Calculated properties

gas-phase ligand exchange Ti(N(CH3)2)3Cp + AlH3 → TiH(N(CH3)2)3 + AlH2Cp
functional: ωB97X-D3(BJ)
Ti-H bond length in the first product (bond formed by the reaction): 1.73 Å
Ti–H Mayer bond order in the first product (new bond): 0.92
Hirshfeld charge q(Ti) in the first product: 0.43 e
Al–C internuclear separation for the new bond in the second-listed product: 2.23 Å
second-product Mayer bond order for the newly created Al–C bond: 1.88
Hirshfeld charge at the Al center of the second product: 0.40 e

the gas-phase protolysis Ni(EtCp)2 + N2H4 → Ni(NH2NH)(EtCp) + EtCpH, EtCpH: 1-ethylcyclopentadiene
functional: ωB97X-D3(BJ)
d(Ni-C) for the reacting bond of reactant 1: 2.18 Å
MBO of the reacting Ni–C bond in reactant 1: 1.85
Hirshfeld charge of Ni in the first reactant: 0.22 e
H–N bond length (reacting bond, second reactant): 1.02 Å
MBO of the reacting H–N bond in reactant 2: 0.99

a-SiCN:H with 21 at.% H (modeled as Si₄₆N₃₂C₂₆H₂₈), reaction Si-N + HCl → Si-Cl + H-N of one molecule with one Si-N bond, one typical 1.73 Å Si–N bond, bonded neighbours: 2 N and 2 C for the target Si, 3 Si for the outgoing N, whose back-bonds lie at 121° and 122° to the bond
functional: transition-state theory on r2SCAN+rVV10
remark: not checked against measurements; the glass is a bond-switching model; this glass's gap and easiest reactions may be those of defects; the attacked bond doesn't fully break; no tunnelling or back reaction
log10 of the rate constant in s⁻¹ from the pre-reaction complex at 400 °C: 6.0
base-10 logarithm of the per-bond reaction rate in s⁻¹ under equilibrium with the gas phase (p = 1 bar, T = 400 °C): -9.5
log10 of the rate constant in s⁻¹ from the pre-reaction complex at 900 °C: 8.9
base-10 logarithm of the per-bond reaction rate in s⁻¹ under equilibrium with the gas phase (p = 1 bar, T = 900 °C): -3.0

moly disilicide (I4/mmm, #139), Clᵢ migration, Cl kicks out Si and takes its lattice site en route
functional: PBEsol on rescaled r2SCAN geometries
remark: not checked against measurements
classical (001) in-plane migration barrier (no ZPE): 1.50 eV
energy barrier to diffusion parallel to the (001) plane with zero-point vibrational energy from r2SCAN: 1.47 eV

the reaction Ru(Me-amd)2(CO)2* → Ru(Me-amd)2(CO)* + CO* on Ru(0001) precovered with 15.7 Zn per nm², 1.59 nm² cell, Me-amd: N,N'-dimethylacetamidinate
functional: RPBE//rev-vdW-DF2
energy of the activated complex relative to the reactant in the gas phase: 3.00 eV

protonolysis reaction Ta(CH₃O)₃F₂(g) + CH₃OH(g) → Ta(CH₃O)₄F(g) + HF(g)
functional: ωB97X-D3(BJ)
298 K reaction entropy at 1 bar: -24.6 J/(mol K)
ZPE contribution to the enthalpy of reaction: -6.1 kJ/mol

β-trisilicon tetranitride, pair made of carbon substituting for silicon and titanium substituting for silicon, spin magnetic moments of 0 and 1 μB in charge states -2 and -3, respectively, metastable in charge state -3
functional: DD-r2SCAN
remark: the spin is unsure
configuration-coordinate difference ΔQ between the q = -2 and q = -3 equilibrium geometries: 1.38 amu^½ Å
ΔR_max between charge states -2 and -3: 0.18 Å

adsorbate-free InP(110), etch step *InCl + HCl(g) → *InCl-Cl + H (on 1 P), where Cl is shared with In (HCl splitting its H-Cl bond; once the site has reacted with 1 HCl), cell area 1.47 nm²
functional: r2SCAN+rVV10
remark: not checked against measurements
reactant adsorption energy before reaction (negative means binding): -0.81 eV

bare anatase-phase TiO₂ (101) substrate, Cl atom (in ClH2Si; bonded to Si, and to Ti of the surface) of reacted SiH2Cl2 (split into ClH2Si (on O and Ti) and Cl (on Ti)), adsorbed at a surface density of 0.86 × 10¹⁴ per cm²
functional: PBEsol ΔSCF on r2SCAN+rVV10 geometries
remark: its lab check passed, but had no case like this; other products may be lower
Cl 2p3/2 binding energy (referenced to the vacuum level of the adsorbate-free surface, calibrated to one measured line): 204.95 eV

SiO₂(101) surface (α-cristobalite) bearing 4.9 OH/nm² as single silanols, reaction O-WCl4* + H2S → O-WCl3(SH)* + HCl (co-reactant's ligand exchange; following O-H* + WCl5 → O-WCl4* + HCl; the grafted W is bonded to one O and one OH of the surface), surface supercell of 1.63 nm²
functional: r2SCAN+rVV10
remark: the saddle may be that of another motion
qB(reacting O, TS): -1.47 e
qB(reacting W, TS): 2.36 e
qB(reacting Cl, TS): -0.32 e
qB(reacting S, TS): -0.43 e

an extra La atom in densified amorphous SiO2, charge +2, Fermi level at mid-gap, mean over cells' lowest sites
functional: HSE06 on r2SCAN geometries
remark: not checked against measurements; the glass is a bond-switching model
dissolution energy with respect to a free La atom: -4.94 eV

Hf0.5Zr0.5O2/SiO2 on Si(001), Zr atom (bonded to 6 O at 2.01 to 2.34 Å; 2.2 Å from the defect's centre; 3.1 Å into the amorphous Hf0.5Zr0.5O2 from the SiO2/Hf0.5Zr0.5O2 interface nearest the channel's lower face) at an O vacancy (charge 0; 0.9 Å into the amorphous Hf0.5Zr0.5O2 from the SiO2/Hf0.5Zr0.5O2 interface nearest the channel's lower face) in a stack
functional: HSE06 ΔSCF
remark: atoms' shifts narrowly missed their lab check; one small model of the interface; a final state kept from drawing electrons into an empty level
EB − ⟨EB⟩ for Zr 3d (average taken inside the amorphous Hf₀.₅Zr₀.₅O₂ without the defect): -0.08 eV

a single Ru adatom on Au(111) under 1.5% of biaxial tension
functional: transition-state theory on r2SCAN+rVV10
remark: not checked against measurements; only a scale, as the barrier is under 3 kT
Γ_hop per path in the easiest direction at 250 °C: 2.5e+11 s⁻¹
Γ_hop per path in the easiest direction at 400 °C: 4.2e+11 s⁻¹

Si–N bond-breaking reaction between H₂F₃⁻ and a cluster mimicking silicon nitride (Si(NH₂)₂(OH)-NH₂) under aqueous conditions, 3 additional explicit water molecules, 1 M etchant, associative mechanism
functional: ωB97M-V/C-PCM//B3LYP-D4
remark: this method missed its lab check; ωB97M-V's Si-N barriers are far below those from measured etch rates
activation free energy at 25 °C (largest rise from the reactants or any earlier minimum, on or off the pathway): 30.0 kJ/mol
log10 of the Eyring rate constant per bond (s⁻¹) at 25 °C and 1 M etchant: 7.5

interstitial H near the a-La₂O₃/a-HfO₂ interface, d = 1.2 Å from interface 1 into a-La₂O₃, bonding: 1 O (q = +1), 3 La (q = -1)
functional: HSE06
remark: one site in one model; shallow levels aren't counted; includes a wider rearrangement of the stack
stable charge state at the VBM of amorphous La₂O₃: 1 e
thermodynamically stable charge state for EF at the a-La₂O₃ CBM: -1 e

N₂H₄* dissociation to 2 NH₂* on the Mo(110) surface covered with 1.7 C₆H₆ per nm², A = 1.75 nm²
functional: RPBE//rev-vdW-DF2
remark: the clean surface's cell may differ in width
TS energy shift, covered minus clean surface, gas-referenced: 0.45 eV

N_O-H complex near the a-Al₂O₃/a-In₃GaZn₂O₈ interface, depth in a-In₃GaZn₂O₈ = 2.4 Å, relative to interface 1
functional: TASK
remark: one site in one model; a metastable level in HSE06; the glass itself may hold the carrier; the passivant doesn't stay bonded at the defect; includes a wider rearrangement of the stack; the same calculation in HSE06 missed its lab check
ε(+2/+1) − E_VBM, a-In₃GaZn₂O₈: 0.25 eV

zirconium monocarbide (Fm-3m, #225), bismuth diffusing by the vacancy mechanism, Zr-substitutional, in a pair with V_Zr, rich limits at Δμi = 0 or zero vacancy formation energy, whichever is reached first, without other compounds
functional: PBEsol on r2SCAN geometries
remark: the same calculation in r2SCAN missed its lab check; an upper bound; a lower path may be missing; diffusion in real samples may be far faster
activation energy of diffusion with equilibrium vacancies, Zr-rich: 9.88 eV
activation energy of diffusion with equilibrium vacancies, C-rich: 8.91 eV

alpha-aluminium oxide, pair made of carbon substituting for aluminum and germanium substituting for aluminum, energetically preferred configuration in each charge state
functional: r2SCAN
remark: not checked against measurements
V_rel (q = +2, EF = VBM): 3.4 Å³
defect relaxation volume in charge state +2 at EF = E_CBM: 19.3 Å³
slope of defect formation energy vs. (001) biaxial tensile strain, charge state +2, Fermi level at VBM: 189 meV/%
strain sensitivity of the charged-state formation energy at the VBM, q = +2, uniaxial tensile stress along [100], signed per unit tensile strain: 67 meV/%

Mo(110)/a-Al₂O₃/Mo(110) (+6.2 O/nm²), Mo atom (bonded to 10 Mo at 2.58 to 3.23 Å and 1 Ti at 3.02 Å; bonded to the added Ti; in the electrode's outer plane) at Ti on Al's site (2.3 Å into the amorphous Al2O3 from the electrode's outer plane) in a stack
functional: PBEsol ΔSCF on r2SCAN geometries
remark: atoms' shifts narrowly missed their lab check; one small model of the interface; the stack has a lower, rebuilt form; includes a wider rearrangement of the stack; atoms move off their sites
Mo 3d5/2 core-electron binding energy (CEBE) from the Fermi level, with one-line calibration to experiment: 227.96 eV
Mo 3d core-electron binding energy (CEBE) minus its mean inside the electrode without the defect: -0.17 eV
initial-state component of the Mo 3d binding-energy shift, referenced to the average peak position inside the electrode in the defect-free structure: -0.08 eV
core-hole relaxation part of the Mo 3d chemical shift with respect to the average line inside the electrode in the pristine structure: -0.09 eV

am-Ga₂O₃, O atom (bonded to 3 Ga; 3.69 Å from the defect) at an O vacancy holding one H (charge +1; as H on metal; the missing O was bonded to 3 Ga; nearest metals Ga at 1.9 Å, Ga at 1.9 Å, Ga at 2.2 Å, Ga at 3.2 Å and Ga at 3.4 Å)
functional: r2SCAN
remark: not checked against measurements; a learned potential made the glass; without the cell's charged background, about 0.2 eV higher per unit of positive charge; with the core hole its sign may differ
O 1s binding energy shift in the initial-state approximation, relative to the O mean in the pristine film: 0.52 eV
ΔEB(O 1s, initial state) with respect to the same site in the defect-free cell: 0.10 eV

phosphosilicate glass with one P to eight Si (modelled as Si32P4O74), reaction Si-O + H2S → Si-SH + H-O of one molecule with one Si-O bond, mean over 3 typical bonds
functional: rev-vdW-DF2 on r2SCAN+rVV10 geometries
remark: barely checked against measurements; the glass is a bond-switching model; probably about 0.2 eV too low, to judge by coupled cluster on molecules
relative TS energy ΔETS (w.r.t. the gas-phase reactant and guest-free glass): 2.19 eV
energy barrier relative to the most stable pre-reaction complex at the bond: 1.77 eV

cadmium(II) telluride (F-43m, #216), equitriaxial tensile stress state
functional: r2SCAN
minimum phonon frequency over q-points commensurate with a small supercell at an average linear strain of 8% (excluding acoustic modes at Γ, imaginary given as negative): 1.13 THz
minimum phonon frequency over q-points commensurate with a small supercell at an average linear strain of 10% (excluding acoustic modes at Γ, imaginary given as negative): 0.80 THz

MoP (P-6m2), free-standing 3.02 nm thick (0001) film, 19 atomic layers, both faces Mo-terminated, with 5.5 O atoms/nm² adsorbed in an ordered layer on the top face
functional: r2SCAN
N(EF) per atom of the conductor: 0.456 states/(eV atom)

gaseous HCOF, name: formyl fluoride
functional: G0W0@ωB97X-D3(BJ)//ωB97X-D3(BJ)
remark: not checked against measurements
binding energy of occupied level 7, counted from the highest, with levels of like energy grouped: 22.6 eV
binding energy of occupied level 8, counted from the highest, with levels of like energy grouped: 34.1 eV
binding energy of occupied level 9, counted from the highest, with levels of like energy grouped: 39.4 eV

am-In₂O₃, O atom (bonded to 4 In; 3.79 Å from the defect) at interstitial H (charge -1; as H on metal; nearest metals In at 2.1 Å, In at 2.2 Å, In at 2.4 Å, In at 2.5 Å and In at 3.2 Å)
functional: HSE06 on r2SCAN geometries
remark: such values missed their lab check; a learned potential made the glass; usually not the lowest form at this charge; includes a lasting rearrangement of the glass
nuclear quadrupole coupling constant C_Q of ¹⁷O: -2.68 MHz

homogeneous gas reaction MoOCl₄ + HCOOH → Mo(HCOO)(OH)Cl₄ (addition route)
functional: ωB97M-V//ωB97X-D3(BJ)
remark: not checked against measurements; a species has a lower, rearranged form
H(products) − H(reactants) at 298 K: 92.1 kJ/mol
free enthalpy of reaction ΔrG at 100 °C and 1 bar: 148.9 kJ/mol
free enthalpy of reaction ΔrG at 200 °C and 1 bar: 164.7 kJ/mol
free enthalpy of reaction ΔrG at 300 °C and 1 bar: 180.4 kJ/mol
free enthalpy of reaction ΔrG at 400 °C and 1 bar: 195.9 kJ/mol

amorphous In-Ga-Zn-O (In:Ga:Zn = 4:1:1), In atom (with a share of the trapped electrons; neighbours O at 2.10, 2.17, 2.24 and 2.29 Å; nearest metal In at 2.92 Å; 1.67 Å from the defect) at an O vacancy with one H 4.1 Å away (charge -1; as H on metal; the missing O was bonded to 3 In and 1 Ga; the metals nearest to the vacant site are In at 1.6 Å, In at 1.7 Å, In at 2.5 Å, In at 3.3 Å and In at 3.4 Å)
functional: r2SCAN
remark: such values missed their lab check, which had only other elements; a learned potential made the glass; it may ionize in a larger cell; metals trap two of the electrons, and in HSE06 such forms are almost never as stable as charge +1; the sign means little, as η is near 1
C_Q (e²qQ/h) of ¹¹⁵In: 249 MHz
ηQ: 0.95

RuAl (Pm-3m), Cr migration by the vacancy mechanism, on Al's site, paired with a vacancy of Al
functional: r2SCAN
net Bader charge of the Cr atom in the transition state: 0.83 e
magnetic moment of Cr at the transition state: 1.24 μ_B
relaxation volume at the saddle point: 0.0 Å³
d_min(Cr-Ru) at the TS: 2.23 Å

bare Ir(111), ordered monolayer of the phosphonic acid C12H27O3P (R-PO(OH)2 → RPO3* + H2, R = dodecyl), 5.24 molecules per nm², 1 per cell
functional: r2SCAN+rVV10 on rev-vdW-DF2 geometries
remark: not checked against measurements; a thicker slab probably binds a little more strongly
reaction energy per molecule relative to the uncoated surface and gas-phase molecules (negative = favorable): -2.04 eV

the aqueous equilibrium [Cr(H2O)6]³⁺ + C2H4O7P2⁴⁻ ⇌ [Cr(C2H5O7P2)(OH)(H2O)3]⁻ + 2 H2O, ligand, in any protonation state: 1-hydroxyethane-1,1-diphosphonate
functional: LC-ωPBE-D3(BJ)/SMD//B3LYP-D4 with no outer waters
remark: the same calculation in ωB97M-V/SMD missed its lab check; the method's mean absolute error on like measurements is 10.4 log units
lg K for complex formation at 25 °C: 53.7

Al(CH₃)₃ adsorbed on Al/Ni-terminated NiAl(110) precovered with 3.0 Me-amd per nm², 1.64 nm² cell, Me-amd: N,N'-dimethylacetamidinate
functional: RPBE//rev-vdW-DF2
remark: the same calculation in rev-vdW-DF2 missed its lab check on clean surfaces
adsorption energy (negative values indicate binding): 0.32 eV